Relaxed structures from a DFT study of an ordered monolayer of the alcohol C4H10O (R-OH → RO* + ½ H2, R = butyl) on bare Cu(100)

They can include metastable forms, forms that only their symmetry keeps from distorting, and reference structures, such as a clean host or a free molecule. Many lattices were held, and may come from another functional. Learned potentials proposed many of the starting structures, and made any amorphous part.

A slab (8 C, 24 Cu, 18 H and 2 O atoms), relaxed in rev-vdW-DF2 with the first 12 atoms held:
52
Lattice="-5.035 5.035 0 -2.5175 -5.035 0 0 0 30" pbc="T T F"
Cu -3.776 -1.259 1
Cu -1.259 -1.259 1
Cu -6.294 1.259 1
Cu -3.776 1.259 1
Cu -1.259 1.259 1
Cu -3.776 3.776 1
Cu -2.518 -2.517 2.78
Cu -5.035 0 2.78
Cu -2.518 0 2.78
Cu 0 0 2.78
Cu -5.035 2.518 2.78
Cu -2.518 2.518 2.78
Cu -3.78 -3.755 4.636
Cu -3.779 -1.253 4.614
Cu -1.261 -1.261 4.558
Cu -6.287 1.237 4.648
Cu -3.772 3.771 4.63
Cu -3.775 1.263 4.673
Cu -2.516 -5.023 6.411
Cu -2.528 -2.553 6.42
Cu -2.511 0.017 6.413
Cu -5.045 2.517 6.434
Cu -5.045 0.051 6.496
Cu -2.539 2.476 6.483
O -1.361 -1.264 7.636
O -4.656 -1.267 7.922
C -1.554 -1.225 9.069
H -1.988 -3.323 9.201
C -5.25 -1.287 9.216
H -6.326 -1.018 9.159
H -2.584 -0.877 9.259
H -3.181 1.641 9.335
H -0.859 -0.476 9.497
H -5.332 2.114 9.525
C -1.335 -2.585 9.711
H -4.036 -2.972 9.752
H -4.76 -0.507 9.836
C -2.567 2.386 9.882
C -1.638 -2.564 11.212
H -2.674 -2.218 11.367
H -7.097 0.341 11.391
C -2.933 2.397 11.367
H -3.301 0.252 11.525
H -3.98 2.722 11.487
H -0.999 -1.81 11.71
H -5.434 0.779 11.815
H -4.842 -1.875 11.889
C -6.48 1.112 11.881
H -1.67 0.741 12.014
C -2.728 1.04 12.04
H -6.757 1.14 12.946
H -3.048 1.055 13.094

A slab (8 C, 24 Cu, 18 H and 2 O atoms), relaxed in rev-vdW-DF2 with the first 12 atoms held:
52
Lattice="2.5175 7.5525 0 -5.035 0 0 0 0 30" pbc="T T F"
Cu -3.776 1.259 1
Cu -1.259 1.259 1
Cu -1.259 3.776 1
Cu 1.259 3.776 1
Cu -1.259 6.294 1
Cu 1.259 6.294 1
Cu -2.518 0 2.78
Cu 0 0 2.78
Cu -2.518 2.518 2.78
Cu 0 2.518 2.78
Cu -2.517 5.035 2.78
Cu 0 5.035 2.78
Cu -3.782 1.257 4.562
Cu -1.274 1.263 4.627
Cu 1.256 3.779 4.614
Cu -1.269 3.782 4.676
Cu -1.241 6.272 4.666
Cu 1.279 6.303 4.659
Cu -5.029 0.012 6.428
Cu -0.07 2.533 6.401
Cu 0.019 7.549 6.423
Cu -2.528 2.521 6.452
Cu 0.004 5.044 6.513
Cu -2.437 5.064 6.506
O -3.882 1.451 7.649
O 1.326 4.697 7.959
H 0.9 6.453 9.011
C -4.071 1.692 9.064
H 0.41 2.642 9.182
C 1.302 5.428 9.181
H -1.704 6.161 9.206
H -2.1 2.494 9.264
H -4.698 0.877 9.473
H -2.235 0.8 9.768
C -2.75 1.779 9.806
C -2.36 5.53 9.839
H -1.895 4.528 9.857
H 0.597 4.919 9.87
H 2.106 7.092 11.219
C -2.94 2.232 11.256
H -3.432 3.222 11.256
C -2.449 6.096 11.259
H -0.401 6.837 11.39
H -0.902 2.958 11.523
H -3.637 1.548 11.77
H -3.126 5.463 11.861
C -1.63 2.311 12.037
C -1.1 6.21 11.965
H -1.169 1.316 12.144
H -0.633 5.22 12.087
H -1.786 2.716 13.05
H -1.206 6.655 12.968

A slab (8 C, 24 Cu, 18 H and 2 O atoms), relaxed in rev-vdW-DF2 with the first 12 atoms held:
52
Lattice="5.035 0 0 0 7.5525 0 0 0 30" pbc="T T F"
Cu 1.259 1.259 1
Cu 3.776 1.259 1
Cu 1.259 3.776 1
Cu 3.776 3.776 1
Cu 1.259 6.294 1
Cu 3.776 6.294 1
Cu 0 0 2.78
Cu 2.518 0 2.78
Cu 0 2.518 2.78
Cu 2.518 2.518 2.78
Cu 0 5.035 2.78
Cu 2.518 5.035 2.78
Cu 1.266 1.255 4.559
Cu 3.779 1.258 4.608
Cu 1.26 3.781 4.601
Cu 1.256 6.295 4.627
Cu 3.772 3.782 4.657
Cu 3.768 6.286 4.68
Cu 2.546 0.014 6.441
Cu 2.56 2.54 6.406
Cu 5.025 2.507 6.39
Cu 5.023 7.545 6.417
Cu 4.975 5.032 6.478
Cu 2.529 5.074 6.501
O 1.302 1.377 7.623
O 1.224 4.655 7.928
C 1.25 1.615 9.052
H 3.11 2.676 9.064
H 0.518 6.256 9.075
H 0.605 2.495 9.222
C 1.102 5.317 9.185
H 2.972 6.377 9.2
H 0.771 0.742 9.534
H 3.258 0.97 9.526
C 2.625 1.868 9.649
H 3.079 4.708 9.764
C 2.454 5.616 9.816
H 0.513 4.66 9.86
C 2.535 2.273 11.125
H 1.87 3.149 11.212
H 4.389 3.413 11.209
C 2.329 6.091 11.265
H 1.66 6.969 11.303
H 4.211 7.183 11.29
H 2.046 1.468 11.702
H 4.561 1.729 11.74
C 3.887 2.598 11.755
H 1.828 5.309 11.866
C 3.673 6.439 11.899
H 4.32 5.553 11.979
H 3.776 2.917 12.804
H 3.551 6.857 12.911

A slab (8 C, 28 Cu, 18 H and 2 O atoms), relaxed in rev-vdW-DF2 with the first 14 atoms held:
56
Lattice="-7.5525 2.5175 0 -2.5175 -5.035 0 0 0 30" pbc="T T F"
Cu -3.776 -3.776 1
Cu -8.811 -1.259 1
Cu -6.294 -1.259 1
Cu -3.776 -1.259 1
Cu -1.259 -1.259 1
Cu -6.294 1.259 1
Cu -3.776 1.259 1
Cu -7.553 -2.517 2.78
Cu -5.035 -2.518 2.78
Cu -2.518 -2.518 2.78
Cu -7.553 0 2.78
Cu -5.035 0 2.78
Cu -2.518 0 2.78
Cu 0 0 2.78
Cu -3.776 -1.258 4.634
Cu -1.249 -1.27 4.592
Cu -6.304 -1.249 4.586
Cu -3.775 -3.763 4.661
Cu -8.809 -1.261 4.66
Cu -3.777 1.246 4.659
Cu -6.296 1.263 4.662
Cu -5.022 -2.531 6.448
Cu -5.012 0.009 6.445
Cu -10.057 -2.498 6.46
Cu -7.57 -2.546 6.46
Cu -2.546 -2.536 6.452
Cu -7.553 0.007 6.482
Cu -2.533 0.032 6.451
O -6.301 -1.296 7.676
O -1.404 -1.251 7.694
C -6.295 -1.32 9.117
C -1.578 -1.223 9.124
H -4.206 -4.116 9.235
H -4.647 0.047 9.347
H -6.235 0.822 9.264
H -2.574 -4.769 9.443
H -2.65 -1.392 9.355
H -5.719 -2.206 9.455
H -7.336 -1.452 9.474
H -8.564 0.453 9.571
C -5.697 -0.045 9.694
C -1.119 0.099 9.718
C -5.757 0.009 11.222
C -1.29 0.161 11.237
H -8.305 -2.853 11.402
H -3.874 -2.698 11.362
H -6.678 -3.561 11.492
H -2.354 -0.001 11.49
H -2.26 -3.387 11.633
H -5.192 -0.841 11.647
H -6.804 -0.131 11.551
H -0.736 -0.671 11.708
C -3.336 -3.543 11.822
C -5.213 1.322 11.785
H -3.497 -3.494 12.91
H -5.263 1.346 12.885

A slab (8 C, 28 Cu, 18 H and 2 O atoms), relaxed in rev-vdW-DF2 with the first 14 atoms held:
56
Lattice="-7.5525 2.5175 0 -2.5175 -5.035 0 0 0 30" pbc="T T F"
Cu -3.776 -3.776 1
Cu -8.811 -1.259 1
Cu -6.294 -1.259 1
Cu -3.776 -1.259 1
Cu -1.259 -1.259 1
Cu -6.294 1.259 1
Cu -3.776 1.259 1
Cu -7.553 -2.517 2.78
Cu -5.035 -2.518 2.78
Cu -2.518 -2.518 2.78
Cu -7.553 0 2.78
Cu -5.035 0 2.78
Cu -2.518 0 2.78
Cu 0 0 2.78
Cu -3.798 -3.782 4.634
Cu -6.294 -1.258 4.632
Cu -3.778 -1.253 4.57
Cu -1.253 -1.283 4.639
Cu -8.805 -1.25 4.64
Cu -6.301 -3.759 4.668
Cu -6.272 1.252 4.668
Cu -2.547 -5.021 6.399
Cu -5.035 -2.563 6.439
Cu -2.524 -2.546 6.424
Cu -7.596 -2.546 6.518
Cu -5.035 0.027 6.451
Cu -2.482 -0.016 6.459
Cu -7.564 0.077 6.495
O -3.894 -1.234 7.643
O -7.203 -1.238 7.939
H -8.988 -1.222 9.043
C -3.985 -1.252 9.087
C -7.888 -1.105 9.183
H -4.196 0.883 9.231
H -8.034 1.045 9.198
H -5.028 -1.499 9.358
H -2.529 0.305 9.411
H -3.33 -2.063 9.464
C -3.579 0.084 9.692
C -7.578 0.246 9.82
H -6.485 0.409 9.768
H -7.561 -1.926 9.854
H -0.577 0.033 11.247
C -3.737 0.109 11.215
H -1.591 -2.319 11.316
C -8.052 0.372 11.267
H -6.439 -2.766 11.476
H -4.792 -0.097 11.475
H -4.772 -3.368 11.591
H -3.151 -0.717 11.657
C -5.819 -3.602 11.842
H -7.591 -0.427 11.878
C -7.712 1.737 11.864
H -6.62 1.887 11.906
H -5.905 -3.627 12.939
H -0.554 -0.666 12.886

A slab (8 C, 28 Cu, 18 H and 2 O atoms), relaxed in rev-vdW-DF2 with the first 14 atoms held:
56
Lattice="-7.5525 2.5175 0 -2.5175 -5.035 0 0 0 30" pbc="T T F"
Cu -3.776 -3.776 1
Cu -8.811 -1.259 1
Cu -6.294 -1.259 1
Cu -3.776 -1.259 1
Cu -1.259 -1.259 1
Cu -6.294 1.259 1
Cu -3.776 1.259 1
Cu -7.553 -2.517 2.78
Cu -5.035 -2.518 2.78
Cu -2.518 -2.518 2.78
Cu -7.553 0 2.78
Cu -5.035 0 2.78
Cu -2.518 0 2.78
Cu 0 0 2.78
Cu -6.295 -3.767 4.597
Cu -3.766 -3.746 4.633
Cu -8.787 -1.257 4.648
Cu -1.265 -1.274 4.611
Cu -6.314 -1.255 4.657
Cu -3.78 -1.288 4.652
Cu -6.298 1.257 4.654
Cu -2.533 -5.001 6.355
Cu -5.017 -0.02 6.381
Cu -2.522 0.004 6.352
Cu -7.604 -2.542 6.502
Cu -4.994 -2.542 6.482
Cu -2.545 -2.498 6.537
Cu -7.512 0.041 6.512
O -6.293 -2.819 7.938
O -1.241 -2.432 8.022
H -1.255 -0.354 8.37
H -5.908 -0.914 8.711
C -1.248 -1.33 8.934
C -6.16 -1.94 9.063
H -6.679 1.086 9.269
H -4.159 -2.619 9.433
H -2.192 -1.349 9.515
H -7.138 -1.866 9.574
C -7.603 1.177 9.873
C -5.079 -2.421 10.018
H -2.287 -4.246 10.075
H -5.383 -3.388 10.462
H -7.657 0.278 10.515
H -4.451 -0.452 10.646
C -7.522 2.44 10.733
C -4.794 -1.393 11.118
H -0.951 0.112 11.208
H -7.977 -2.916 11.375
H -2.797 -2.107 11.649
H -5.735 -1.145 11.642
C -8.963 -2.692 11.815
C -3.757 -1.867 12.137
H -8.874 -1.752 12.383
H -6.677 1.538 12.532
H -4.098 -2.777 12.657
H -3.563 -1.097 12.9

A slab (4 C, 16 Cu, 9 H and 1 O atoms), relaxed in rev-vdW-DF2 with the first 8 atoms held:
30
Lattice="2.5175 5.035 0 -5.035 0 0 0 0 30" pbc="T T F"
Cu -3.776 1.259 1
Cu -1.259 1.259 1
Cu -1.259 3.776 1
Cu 1.259 3.776 1
Cu -2.518 0 2.78
Cu 0 0 2.78
Cu -2.518 2.518 2.78
Cu 0 2.518 2.78
Cu -3.776 1.254 4.566
Cu -1.257 1.255 4.647
Cu -1.259 3.768 4.667
Cu 1.255 3.798 4.661
Cu -2.495 2.54 6.426
Cu -0.011 2.53 6.443
Cu 0.011 5.012 6.478
Cu 2.495 5.02 6.474
O -3.718 1.325 7.657
C -3.6 1.644 9.064
H 1.07 2.678 9.202
H -1.362 3.772 9.172
H -2.525 1.628 9.329
H -0.375 0.616 9.625
C -4.361 0.695 9.975
C -1.224 4.338 10.113
H -0.13 4.449 10.246
H -4.397 1.169 10.976
H -2.902 3.49 11.227
C -1.804 3.567 11.299
H -1.4 2.545 11.365
H -1.574 4.082 12.247

A slab (4 C, 16 Cu, 9 H and 1 O atoms), relaxed in rev-vdW-DF2 with the first 8 atoms held:
30
Lattice="5.035 0 0 0 5.035 0 0 0 30" pbc="T T F"
Cu 1.259 1.259 1
Cu 3.776 1.259 1
Cu 1.259 3.776 1
Cu 3.776 3.776 1
Cu 0 0 2.78
Cu 2.518 0 2.78
Cu 0 2.518 2.78
Cu 2.518 2.518 2.78
Cu 1.256 1.261 4.63
Cu 3.777 1.26 4.578
Cu 3.777 3.773 4.632
Cu 1.256 3.774 4.691
Cu 2.501 5.023 6.436
Cu 0.018 2.536 6.469
Cu 2.501 2.529 6.452
Cu 0.017 5.02 6.451
O 3.802 1.246 7.656
C 3.737 1.158 9.095
H 2.467 2.879 9.218
H 2.979 0.396 9.357
H 4.718 0.803 9.472
H 4.181 3.219 9.534
C 3.372 2.489 9.729
C 3.104 2.365 11.231
H 2.303 1.62 11.392
H 1.802 4.103 11.391
H 4.003 1.964 11.736
H 3.506 4.436 11.782
C 2.703 3.689 11.877
H 2.479 3.568 12.948

A slab (4 C, 16 Cu, 9 H and 1 O atoms), relaxed in rev-vdW-DF2 with the first 8 atoms held:
30
Lattice="2.5175 5.035 0 -5.035 0 0 0 0 30" pbc="T T F"
Cu -3.776 1.259 1
Cu -1.259 1.259 1
Cu -1.259 3.776 1
Cu 1.259 3.776 1
Cu -2.518 0 2.78
Cu 0 0 2.78
Cu -2.518 2.518 2.78
Cu 0 2.518 2.78
Cu -3.778 1.27 4.622
Cu 1.262 3.765 4.615
Cu -1.256 1.288 4.662
Cu -1.262 3.745 4.663
Cu -2.511 5.023 6.374
Cu 0.018 5.033 6.362
Cu -2.506 2.499 6.54
Cu -0.048 2.544 6.514
O 1.225 2.506 8.023
H -4.439 0.557 8.505
H -1.947 0.725 8.737
C -3.951 1.454 8.978
C -2.625 1.008 9.572
H 0.393 1.795 9.773
H -0.728 4.016 9.964
H -2.148 1.862 10.088
H 1.77 4.107 10.29
C -0.259 4.851 10.518
C 1.077 4.392 11.097
H -3.472 0.078 11.336
H -0.969 0.16 11.687
H 0.952 3.52 11.76
